HSE06 hybrid DFT gives Li2MgBr4 (Cmmm) a volume of 24 Å³ per atom.